hexagonal URuSb in P-62m, hexagonal
functional: DFT (r2SCAN)
crystallographic density D<sub>x</sub>: 12.08 g/cm³
energy above the convex hull of competing phases: 36 meV atom⁻¹
cohesive energy (E<sub>coh</sub>): 5.28 eV per atom
D(E<sub>F</sub>): 0.65 per eV per atom

tetragonal CeIr<sub>2</sub>P<sub>2</sub> in P4/nmm, tetragonal
functional: DFT (r2SCAN)
crystallographic density D<sub>x</sub>: 11.78 g/cm³
energy above the convex hull of competing phases: 12 meV atom⁻¹
cohesive energy (E<sub>coh</sub>): 6.14 eV per atom
D(E<sub>F</sub>): 0.52 per eV per atom

rock-salt barium polonide
functional: DFT (r2SCAN)
crystallographic density D<sub>x</sub>: 6.16 g/cm³
energy above the convex hull of competing phases: -282 meV atom⁻¹
cohesive energy (E<sub>coh</sub>): 3.99 eV per atom
experiment: density 6.3 g/cm³ (halite type)

orthorhombic barium silicide in Pnma, orthorhombic
functional: DFT (r2SCAN)
crystallographic density D<sub>x</sub>: 3.63 g/cm³
energy above the convex hull of competing phases: -30 meV atom⁻¹
cohesive energy (E<sub>coh</sub>): 4.25 eV per atom
experiment: density 3.68 g/cm³ (orthorhombic BaSi2 type)

monoclinic Na<sub>2</sub>GeS<sub>3</sub> in P2<sub>1</sub>/c, monoclinic
functional: r²SCAN+rVV10
crystallographic density D<sub>x</sub>: 2.61 g/cm³
energy above the convex hull of competing phases: -10 meV atom⁻¹
cohesive energy (E<sub>coh</sub>): 3.59 eV per atom
experiment: density 2.51 g/cm³ (monoclinic)

trigonal HgBi<sub>2</sub> in P-3m1, trigonal
functional: r²SCAN+rVV10
crystallographic density D<sub>x</sub>: 10.64 g/cm³
cohesive energy (E<sub>coh</sub>): 1.86 eV per atom
D(E<sub>F</sub>): 0.28 per eV per atom

cubic CuSn<sub>2</sub> in Fm-3m, cubic
functional: DFT (r2SCAN)
crystallographic density D<sub>x</sub>: 7.53 g/cm³
energy above the convex hull of competing phases: 89 meV atom⁻¹
cohesive energy (E<sub>coh</sub>): 3.35 eV per atom
D(E<sub>F</sub>): 0.36 per eV per atom

monoclinic Ce<sub>4</sub>Ge<sub>5</sub>Si<sub>2</sub> in P2/m, monoclinic
functional: DFT (r2SCAN)
crystallographic density D<sub>x</sub>: 6.56 g/cm³
energy above the convex hull of competing phases: 5 meV atom⁻¹
cohesive energy (E<sub>coh</sub>): 4.81 eV per atom
D(E<sub>F</sub>): 0.50 per eV per atom